Computed values

Compound & Space group & Theory & Electron effective mass for density of states calculations [m₀] & Electron effective mass in the lightest direction [m₀] & Heaviest principal electron mass [m₀] & Energy separation to the next conduction band at the CBM [eV] & DOS effective mass m_d* for holes [m₀] & Hole effective mass in the lightest direction [m₀] \\
\hline
KAg2SbS4 & I-42m & r2SCAN+rVV10 & 0.26 & 0.26 & 0.32 & 2.14 & 0.59 & 0.49 \\
BiNbO4 & I4_1/a & r2SCAN meta-GGA & 5.06 & 0.84 & 10.41 & 0.51 & 4.63 & 1.11 \\